Calculated properties

otherwise H-terminated Si(001)-2×1, band of the antisymmetric deformation of GeH3 bonded to Si (one mode per cell) at the reacting site after the step Ge2H6(g) → GeH3* + GeH3* (at neighbouring atoms of two dimers in one row (bare Si and bare Ge)), cell area 2.4 nm² / PBEsol (remark: not checked against measurements; the product may have lower forms) / infrared intensity (per cell, field normal to the surface): 2.4 km/mol